Simulation summary

Formula & Case & Method & Remark & Result \\
\hline
α-cristobalite SiO$_{2}$(101) surface with 4.9 single silanol groups per nm² & gain peak (mostly the O-H stretch of OH bonded to Hf; the higher in wavenumber of 2 such) in the infrared difference spectrum (after less before, reacting groups only, field normal to the surface, 20 cm-1 line width) of the step O-Hf(NEtMe)(OH)2* + H2O → O-Hf(OH)3* + HNEtMe (earlier: Hf(NEtMe)4 binds at O-H and loses NEtMe as HNEtMe, then H2O replaces the grafted group's NEtMe with OH, releasing HNEtMe (twice)), 1.6 nm² surface cell & r2SCAN+rVV10 & such values missed their lab check in r2SCAN+rVV10; the product may have lower forms & harmonic vibrational frequency 3927 cm-1 \\
bare α-Al2O3(0001) & ligand transfer O* + TiF4 → O-TiF3* + F*, which hands F to a top Al atom (originally bonded to 3 O), 1.37 nm² cell & transition-state theory on ωB97M-V//r2SCAN+rVV10 & not checked against measurements; a higher saddle may lie on the way & lg(k/s⁻¹) at 150 °C, reactant already adsorbed 11.5; lg(k/s⁻¹) at 250 °C, reactant already adsorbed 11.8; lg(k/s⁻¹) at 350 °C, reactant already adsorbed 12.0 \\
monoclinic hafnium oxide & N$_{O}$–Ta$_{Hf}$ center, charge 0, on the O site with 4 Hf at 2.14 to 2.25 Å, atom: N with 1 Ta at 1.97 Å, 3 Hf at 2.17 to 2.25 Å and 1 O at 2.56 Å, part of the defect & PBEsol ΔSCF on r2SCAN geometries & such values missed their lab check & N 1s core-level binding energy shift relative to substitutional N on the O site in charge state -1 0.61 eV \\
N_O + H near the interface of amorphous HfO$_{2}$ on amorphous InGaZn$_{4}$O$_{7}$ & in the amorphous InGaZn$_{4}$O$_{7}$, 0.5 Å away from interface 1 & HSE06 & one site in one model; the defect moves or rebonds away from this site; its depth differs with its charge; the passivant doesn't stay bonded at the defect; includes a wider rearrangement of the stack; not checked against measurements & H binding energy relative to interstitial H 5.8 Å into a-InGaZn$_{4}$O$_{7}$, positive if bound, E$_{F}$ at the VBM of a-InGaZn$_{4}$O$_{7}$ -0.19 eV; H binding energy relative to interstitial H 5.8 Å into a-InGaZn$_{4}$O$_{7}$, positive if bound, E$_{F}$ at midgap of a-InGaZn$_{4}$O$_{7}$ -0.19 eV \\